[r2SCAN+rVV10//rev-vdW-DF2] nickel–ligand bond scission Ni(CH3N(CH3)CH2CHN(CH3)CH3)* → Ni* + CH3N(CH3)CH2CHN(CH3)CH3* on Al/Ni-terminated NiAl(110) (remark: the same calculation in rev-vdW-DF2 missed its lab check; the saddle has no imaginary mode on a rigid slab; DFT didn't follow the whole path): activation energy (E_a) relative to the adsorbed reactant state = 1.36 eV
[RPA+rSE@PBEsol//r2SCAN+rVV10] AlMe2Cl adsorbed on Si0.5Ge0.5(100)-(2×1), with one Cl on each dimer atom, intact molecule, surface coverage 0.82 nm^-2 (remark: not checked against measurements; one random arrangement of the alloy; counts from the monomer, though the vapour can be largely dimers; at best metastable, as a reacted form is lower in r2SCAN+rVV10): E_ad (negative values indicate attraction to the surface) = -0.60 eV
[HSE06] H-adatom-decorated vanadium-on-Mo defect in unsupported monolayer MoSe2 (2H phase): charge state with the lowest formation energy at midgap E_F = 0.00 e, q_max (stable charge states) = 0.00 e, most negative thermodynamically stable charge = -1 e
[LAK on r2SCAN geometries] amorphous mixed oxide of indium, gallium and zinc in the atomic proportions 3:1:2, O atom (bonded to 1 In, 1 Ga and 1 Zn; 3.95 Å from the defect) at an O vacancy (charge 0; the missing O was bonded to 3 In and 1 Zn; nearest metals Zn at 1.5 Å, In at 2.0 Å, In at 2.4 Å, In at 2.7 Å and In at 3.4 Å) (remark: such values missed their lab check; a learned potential made the glass; includes a lasting rearrangement of the glass): C_Q(¹⁷O) = -4.53 MHz
[optB88-vdW//rev-vdW-DF2] decomposition of the MoO adsorbate to Mo and O adatoms on silicon-terminated Mo5Si3(110) (remark: this method puts whole depositions too far uphill): energy change of the surface reaction, each species adsorbed on its own = 0.20 eV
[ωB97M-V/SMD//B3LYP-D4] wet-etch step in which aqueous F⁻ breaks the Si-O bond of the SiO2 cluster model Si(OH)3-OSiH3, with 2 extra explicit water molecules and 1 M etchant, via an associative route (remark: this method missed its lab check): reactant complex (RC) electronic energy relative to infinitely separated reactants = -70.1 kJ mol⁻¹, electronic energy of TS1 (Si–F bond formation) relative to the isolated reactants = -47.9 kJ mol⁻¹, ΔE_el(separated reactants → intermediate adduct) = -67.3 kJ mol⁻¹, electronic energy of the second transition state (Si–O bond breaking) with respect to the isolated reactants = -25.6 kJ mol⁻¹, electronic energy of the product complex relative to the isolated reactants = -49.4 kJ mol⁻¹
[r2SCAN] alpha-Al2O3 (R-3c), V_O-H_i associate, net charge +1 e (remark: such values missed their lab check, which had only other elements; the H fills the vacancy): average change in aluminum 2p binding energy from its perfect-crystal value for 2 atoms 1.9 Å from the defect center (initial-state approximation) = 0.65 eV, average change in aluminum 2p binding energy from its perfect-crystal value for 2 atoms 2.1 Å from the defect center (initial-state approximation) = 0.62 eV
[scalar-relativistic r2SCAN] pair of neutral H and Ru atoms in vacuum, lowest-lying state found, rV(r)/(Z_1Z_2) in atomic units (remark: not checked against measurements): screening function at r = 1.2 Å = -0.00132, screening function at r = 1.3 Å = -0.00372
[r2SCAN] SnO2 (P42/mnm) heavily doped with Pb to 1.1×10²¹ cm⁻³ (4.17% substitution of Sn), neutral dopants on a regular lattice, r2SCAN cell of the dopant-free crystal, SOC off (remark: the same calculation in HSE06 missed its lab check): calculated E_g(doped) − E_g(undoped), taken between host-like band edges = -0.114 eV
[ωB97X-D3(BJ)] WCl6 + SiH3N(CH3)2 → W(N(CH3)2)Cl5 + SiH3Cl (ligand exchange, gas phase): entropy change from separated reactants to the transition state on the singlet potential energy surface at 298 K and 1 bar = -208.5 J/(mol K), change in zero-point energy on going from the free reactants to the singlet transition state = 12.7 kJ mol⁻¹
[RPBE//rev-vdW-DF2] CH3C overlayer on Ru(10-11), 0.93 nm² surface supercell: mean reaction energy per adsorbate for forming the adlayer from CH4(g) and H2(g), at 1.1 nm⁻² = 1.20 eV, mean reaction energy per adsorbate for forming the adlayer from CH4(g) and H2(g), at 3.2 nm⁻² = 1.26 eV, mean reaction energy per adsorbate for forming the adlayer from CH4(g) and H2(g), at 4.3 nm⁻² = 1.37 eV, mean reaction energy per adsorbate for forming the adlayer from CH4(g) and H2(g), at 5.4 nm⁻² = 1.48 eV, mean reaction energy per adsorbate for forming the adlayer from CH4(g) and H2(g), at 6.5 nm⁻² = 1.54 eV, mean reaction energy per adsorbate for forming the adlayer from CH4(g) and H2(g), at 7.6 nm⁻² = 1.65 eV
[r2SCAN+rVV10] Mo(C6H6)2 on 4H-SiC(0001) terminated by one OH group per surface Si atom, intact molecule, surface coverage 1.02 nm^-2 (remark: the gap nearly closes, so it's sensitive to the cell and method; an idealized termination): shortest nonbonded H···O distance between adsorbate H and surface O = 2.37 Å
[HSE06] monoclinic (P21/c) ZrO2 with Al on 6.25% of the cation sites and compensating vacancies on 1.56% of the O sites, with the dopants filling adjacent cation planes in turn, normal to the polar phase's b axis, stress-free, Zr30Al2O63 cell (remark: not checked against measurements): smallest pseudocubic lattice constant = 5.133 Å, intermediate pseudocubic lattice parameter = 5.168 Å, longest edge of the pseudocubic cell = 5.329 Å
[r2SCAN] zirconium silicide ZrSi2 (Cmcm), H bound to the Si vacancy, energetically preferred Si site, H adjacent to 2 Zr and 2 Si, includes forming the vacancy, H2 gas as the hydrogen source, removed atom going to pure silicon (remark: not checked against measurements): solution energy without ZPE correction = 0.87 eV, E_sol (with ZPE) = 0.88 eV
[HSE06] nitrogen incorporated in place of oxygen in a low-density amorphous InGaZnO4 network (mass density 5.53 g/cm³), at an O site originally bonded to Zn at 2.07 Å, In at 2.09 Å, In at 2.15 Å, Zn at 2.17 Å, Fermi level at the conduction band minimum, against ½N2 and ½O2 (remark: a learned potential made the glass; not checked against measurements, and a related check on crystals missed; a single hole may be bound too weakly; one site in one model): E_f (q = 0) = 4.50 eV
[transition-state theory on RPBE//r2SCAN+rVV10] bare α-MoO3(010), ligand transfer O* + TiF4 → O-TiF3* + F*, which hands F to a top Mo atom (originally bonded to 6 O), 1.29 nm² cell (remark: not checked against measurements; a lower path may exist; the slab may be too thin): log10(rate/s⁻¹) per free site, from the gas at 1 Torr and 150 °C = -17.6, log10(rate/s⁻¹) per free site, from the gas at 1 Torr and 250 °C = -14.0, log10(rate/s⁻¹) per free site, from the gas at 1 Torr and 350 °C = -11.6